Within scalar-relativistic CCSD(T), an isolated pair of neutral K and W atoms (lowest electronic state found, head-on collision, by centre-of-mass energy) (remark: not checked against measurements; lacks spin-orbit coupling, which matters here; less sure, as one determinant describes the pair poorly) is found to have a r_min at 1 eV of 2.198 Å. The reaction O-[C3H9Si]* + HfI4 → O-HfI3* + [C3H9Si]I at a full inhibitor layer of (dimethylamino)trimethylsilane (bound by SiMe3(NMe2) + H* → SiC3H9* + C2H7N; 2.8 per nm²) on OH-terminated amorphous SiO2 (4.1 OH nm⁻²) (1.45 nm² supercell) was studied in r2SCAN+rVV10 (remark: one patch of a glass that a learned potential made; the slab has a lower form), where its Si–I distance of the forming or breaking bond in the activated complex equals 3.08 Å, its Hf–O distance of the forming or breaking bond in the activated complex equals 2.09 Å, its Si–O distance of the forming or breaking bond in the activated complex equals 2.34 Å and its Hf–I distance of the forming or breaking bond in the activated complex equals 2.84 Å. the reaction AlH3(N(CH3)3)* → AlH2(N(CH3)3)* + H* on Al/Sc-terminated Al3Sc(111) precovered with 16.4 Al per nm² (surface cell area 1.16 nm²) was studied in harmonic transition-state theory on r2SCAN+rVV10//rev-vdW-DF2 (remark: the same calculation in rev-vdW-DF2 missed its lab check on clean surfaces' barriers; the surface itself rearranges; the barrier may be too high, as the path starts above the reactants' lowest state; may be too fast, as any rise to the separated fragments isn't counted), where its log10 of the rate constant of the forward reaction in s⁻¹ at 200 °C equals 8.0, its log10 of the rate constant of the forward reaction in s⁻¹ at 300 °C equals 8.8 and its log10 of the rate constant of the forward reaction in s⁻¹ at 400 °C equals 9.4. a free-standing fluorite-type CeO2 (Fm-3m) nanosheet with (100) faces and 6 cation layers (each surface carrying 4 added H2O per 29 Å²) was studied in r2SCAN on r2SCAN+rVV10 geometries (remark: the same calculation in r2SCAN+rVV10 missed its lab check), where its surface energy per unit area (mean of both faces, relative to the crystal and free H2O at 0 K) equals -0.74 J/m^2 and its binding energy per adsorbed H2O relative to the pristine film (negative for favorable binding) equals -1.110 eV. Sulfur at the oxygen position in ZnO (isotropic average, with 1e20 neutral defects per cm³) was studied in HSE06 (partly with r2SCAN force constants) + T-matrix and Boltzmann transport (remark: the same calculation in r2SCAN missed its lab check), where its relative decrease in lattice thermal conductivity κ_L at 300 K equals 18 % and its additional thermal resistivity at 300 K equals 4.2 m K/kW. single W atom on freestanding monolayer h-BN with a tetravacancy (one N and its three nearest neighbours missing) was studied in RPBE on r2SCAN+rVV10 geometries (remark: the same calculation in r2SCAN+rVV10 missed its lab check), where its adsorption energy at the most stable site, relative to the isolated atom (positive = bound) equals 10.19 eV, its transition-state energy relative to the isolated atom, for passage through the sheet equals -10.18 eV, its energy at the most stable site relative to an adatom on the pristine sheet equals -10.31 eV and its transition-state energy for passing through the sheet, relative to an adatom on the pristine sheet equals -10.30 eV. Within RPBE//rev-vdW-DF2, the reaction Mo(C6H6)2* → Mo(cyclo[CCHCHCHCHCH])(C6H6)* + H* on Si-terminated tetragonal MoSi2(112) (remark: the barrier may be too low, as DFT didn't follow the whole path; no saddle, as the path falls straight to the products) is found to have an apparent activation energy along the proposed path, relative to the reactant in the gas phase of 0.57 eV. Within r2SCAN, a native oxygen interstitial adjacent to aluminum at the gallium position in InGaZnO4 (space group P2/m, No. 10) (Ga and Zn ordered in rows, charge +2, atom: O with 2 O at 1.45 to 1.48 Å and 1 In at 2.31 Å, part of the defect) is found to have an O Bader charge q (ground state) of -0.17 e. the gas-phase dissociation InF3(OMe2) → InF2(OMe2) + F was studied in ωB97M-V//ωB97X-D3(BJ) (remark: not checked against measurements), where its bond dissociation energy at 0 K equals 4.72 eV. ilmenite-type NaTaO3 (stress-free) was studied in r2SCAN+rVV10 (remark: not checked against measurements; the ilmenite-type cell's phonons weren't tested), where its excess energy over the perovskite form equals 198.4 meV per formula unit. Within PBEsol, tetragonal (P42/nmc) HfO2 with Al on 6.25% of the cation sites and compensating vacancies on 1.56% of the O sites, with the dopants filling adjacent cation planes in turn, normal to the polar phase's b axis (stress-free, Hf30Al2O63 cell) (remark: the same calculation in r2SCAN+rVV10 missed its lab check) is found to have an energy relative to the polar orthorhombic Pca2_1 phase of 17.8 meV per formula unit. Within DD-PBE0, the O-site Cl dopant in amorphous InGaZnO (In/Ga/Zn = 3/2/1) (average over sites, Fermi energy at the conduction band bottom, with respect to ½Cl2 and ½O2) (remark: a learned potential made the glass; not checked against measurements; some of its traps are shallow in r2SCAN, and may ionise in a larger cell) is found to have a formation energy in charge state -1 of 3.28 eV. the gas-phase dissociative ionization e⁻ + GeCl2(py) → GeCl(py) + Cl⁺ + 2 e⁻ (py: pyridine) was studied in PBE0-D3(BJ)//ωB97X-D3(BJ) (remark: not checked against measurements), where its 0 K thermochemical threshold energy equals 16.92 eV. Within CCSD(T)//ωB97X-D3(BJ), the appearance of Br⁺ from gaseous SOBr under electron impact (co-products: SO + 2 e⁻) (remark: not checked against measurements) is found to have a 0 K thermochemical threshold energy of 13.39 eV. Within HSE06+rVV10 on r2SCAN+rVV10 geometries, one Sb atom on an unsupported 1H-MoS2 monolayer in which a single Mo is replaced with Re (remark: the same calculation in r2SCAN+rVV10 missed its lab check; may not be converged; a lower state that displaces an atom of the sheet isn't counted) is found to have an adsorption energy at the most stable site, relative to the isolated atom (positive = bound) of 0.62 eV and an energy at the most stable site relative to an adatom on the pristine sheet of -0.31 eV. One impact of a neutral 14.3 eV Xe atom on bare Pt(111) (incident at 45° from the normal, on a line that passes 0.97 Å from Pt at the top and 1.34 Å from Pt at the top, slab at 0 K, depths below the host's highest atom, negative above it) was studied in r2SCAN molecular dynamics (remark: one trajectory, not a mean), where its projectile nearest-neighbour distance after 90.3 fs equals 2.03 Å, its projectile nearest-neighbour distance after 94.3 fs equals 2.00 Å, its projectile nearest-neighbour distance after 133.7 fs equals 2.72 Å, its projectile nearest-neighbour distance after 174.4 fs equals 2.95 Å, its projectile nearest-neighbour distance after 234.7 fs equals 4.07 Å and its projectile nearest-neighbour distance after 275.2 fs equals 4.64 Å. Within DD-PBE0 on HSE06 geometries, a missing silicon atom in β-Si3N4 (space group P6_3/m, No. 176) (charge state 0, S = 1, approximately Cs symmetry) is found to have a total spin population on the N atoms of 1.97 electrons and a total spin population on the Si atoms of 0.03 electrons. Within r2SCAN+rVV10, the reaction Si-C + NH3 → Si-NH2 + H-C of one molecule with one Si-C bond in hydrogenated amorphous silicon carbon nitride (SiCN:H) with 21 at.% H (model composition Si46N32C26H28) (pre-reactive complex, one typical scissile bond (1.88 Å), attack at Si bearing 2 N and 2 C, leaving-group C attached to 1 H and 3 Si at 109°, 114° and 116° to the scissile bond) (remark: the glass is a bond-switching model) is found to have a distance of the departing carbon atom from the attacked silicon atom of 1.88 Å, a Si···N separation of the attacked centre and the guest molecule's N of 4.29 Å, a d(N_molecule–H_transferred) of 1.02 Å and a d(C_leaving–H_transferred) of 5.11 Å. A C atom (bonded to 3 H and Si; one of 2 alike) of intact adsorbed SiMe2(NMe2)2 on Mo(110), with half a layer of O in threefold hollows (2×1) (coverage 0.89 per nm²) was studied in r2SCAN on r2SCAN+rVV10 geometries, where its ground-state q_Bader(C) equals -0.73 e and its initial-state ΔBE(C 1s) range across like atoms (max − min) equals 0.08 eV. Within r2SCAN+rVV10//rev-vdW-DF2, the reaction cyclo[C(CH(CH3)2)CH2CH2CH(CH3)CHCH]* → cyclo[C(CH(CH3)2)CH2CH2C(CH3)CHCH]* + H* on Ru(0001) (remark: the same calculation in rev-vdW-DF2 missed its lab check) is found to have an activation energy (E_a) relative to the adsorbed reactant state of 0.64 eV. Within r2SCAN + transition-state theory with r2SCAN vibrations, the Si adatom on TiSi(001) (FeB prototype, Si/Ti termination) (most stable bulk-truncated termination) (remark: this method missed its lab check on pure metals' adatoms; this ideal face wouldn't be stable in equilibrium) is found to have a log10[D_d (cm²/s)] along [010] at T = 300 °C of -11.5. polar orthorhombic (Pca21) ZrO2 with Si on 6.25% of the cation sites ((111) film, equibiaxial strain -1%, one SQS realization, cell contents Zr30Si2O64) was studied in HSE06 on r2SCAN+rVV10 geometries (remark: not checked against measurements), where its calculated bandgap energy (counting any defect levels) equals 5.45 eV. Within transition-state theory on rev-vdW-DF2//r2SCAN+rVV10, the reaction HfCl4 → HfCl3* + Cl* on HfO2(-111) (monoclinic, hydroxylated, terminal OH 2.3/nm², bridging OH 2.3/nm²) (1.31 nm² supercell, gas pressure 10 Pa) (remark: this method missed its lab check on sticking probabilities; a higher saddle may lie on the way; other bonds change too) is found to have a common logarithm of the forward reaction rate coefficient (per second, from the adsorbed state) at 250 °C of 8.9. Within r2SCAN + T-matrix and Boltzmann transport, C-site Mn in 4H-SiC (space group P63mc, #186) (4H polytype, quasi-cubic (k) C site, charge +2, 3 unpaired electrons, Mn relaxed off the site, like an interstitial beside a vacancy, no free-carrier scattering, 1e20 defects/cm³) (remark: this method missed its lab check on dopants that give free carriers; the defect's scattering is probably a little low; leaves out scattering by the defect's spin or reorientation) is found to have a mean inverse phonon lifetime at 2 THz from defect-induced force-constant changes alone of 0.52 ns⁻¹, a mean inverse phonon lifetime at 3 THz from defect-induced force-constant changes alone of 3.9 ns⁻¹, a mean inverse phonon lifetime at 4 THz from defect-induced force-constant changes alone of 28 ns⁻¹, a mean inverse phonon lifetime at 6 THz from defect-induced force-constant changes alone of 110 ns⁻¹, a mean inverse phonon lifetime at 8 THz from defect-induced force-constant changes alone of 180 ns⁻¹ and a mean inverse phonon lifetime at 12 THz from defect-induced force-constant changes alone of 160 ns⁻¹. Within ωB97M-V/SMD//B3LYP-D4, the aqueous cleavage of the Si-O bond of SiH2(SiH3)-OH (a cluster model of silicon) by HF2⁻ (3 further explicit waters, etchant at 1 mol/L, associative path) (remark: this method missed its lab check) is found to have a gas-phase ΔE_el part of the activation Gibbs energy at 25 °C of -53.1 kJ/mol, a contribution of implicit solvation to the free energy of activation at 25 °C of 44.1 kJ/mol, a ZPE correction to the activation free energy at 25 °C of 11.8 kJ/mol, a ΔH_therm contribution to ΔG‡(25 °C) of -2.0 kJ/mol and an entropic contribution (−TΔS‡) to the Gibbs free energy of activation at 25 °C of 53.9 kJ/mol. CH3CH2CH3 adsorbed on the Hf/N-terminated HfN(100) surface was studied in detailed balance with unit sticking on r2SCAN+rVV10//rev-vdW-DF2 (remark: the same calculation in rev-vdW-DF2 missed its lab check on binding energies; the program warned about an electronic state), where its log₁₀ of the desorption rate coefficient in s⁻¹ at 200 °C equals 10.2, its log₁₀ of the desorption rate coefficient in s⁻¹ at 300 °C equals 11.1 and its log₁₀ of the desorption rate coefficient in s⁻¹ at 400 °C equals 11.7. Within LAK + Boltzmann transport, Ti-terminated L10 TiAl(110) with a flat, clean surface (1×1 lateral periodicity) (remark: the same calculation in r2SCAN missed its lab check on pure metals; a lower electronic state was found but not used) is found to have a complement of the specularity parameter, 1 - p (0 for specular scattering) of 0.075, a one surface's contribution to (ρ − ρ_0)d in a thick film, averaged over all current directions of 1.24 μΩ cm nm, a resistivity increase due to surface scattering times film thickness, per surface, for thick films carrying current along [1-10] of 1.46 μΩ cm nm, a resistivity increase due to surface scattering times film thickness, per surface, for thick films carrying current along [001] of 1.01 μΩ cm nm, a complement of the specularity parameter, 1 - p, before structural relaxation (0 for specular scattering) of 0.088 and a Δρ·d per surface, thick-film limit, p = 0 of 16.39 μΩ cm nm. tetragonal (P42/nmc) ZrO2 with Si on 12.5% of the cation sites, with the dopants filling adjacent cation planes in turn, normal to the polar phase's b axis (stress-free, Zr28Si4O64 cell) was studied in r2SCAN+rVV10, where its average AIM (Bader) charge of Si equals 3.31 e, its average AIM (Bader) charge of Zr equals 2.70 e and its average AIM (Bader) charge of O equals -1.39 e. Within PBEsol, Al_Zr–V_Zr defect complex in ZrAl (space group Cmcm, No. 63) (remark: the same calculation in r2SCAN missed its lab check on diffusion in compounds; its lowest form is Al vacancy plus 2 × Al on Zr's site) is found to have an effective E_f of the defect in stoichiometric material at 300 °C of 3.65 eV. Within a mean-field microkinetic model on rev-vdW-DF2 (worse than guessing on published processes), thermal ALD of Rh on Rh(111) from Rh(acac)(CO)2, then H2O (doses: 10 Pa for 2 s then 100 Pa for 10 s, with 5 s purges, acac: acetylacetonate) (remark: this model missed its lab check; the model has no sink for the precursor's carbon, so any that stays limits growth; saturation is unsure, as dense layers rebuild the surface; no growth of Rh, with solid C favoured; that may be false, as this functional puts deposition too far uphill; not yet steady) is found to have a net Rh GPC at 100 °C of 0.00 atoms/nm². the gas-phase dissociation BH(OMe)2 → B(OMe)2 + H was studied in CCSD(T)//ωB97X-D3(BJ) (remark: not checked against measurements), where its bond dissociation energy at 0 K equals 4.57 eV. Within HSE06-D3(BJ)//r2SCAN+rVV10, the reaction SbH3(g) → SbH2* + H* (dissociative adsorption) at the two atoms of one dimer (bare Si and bare Si) on otherwise hydrogen-terminated Si(001) 2x1 surface (2.36 nm² surface cell) (remark: not checked against measurements) is found to have an E_ads before reaction (negative = bound) of -1.00 eV and a ΔE_rxn from the separated reactants to the product of -2.91 eV.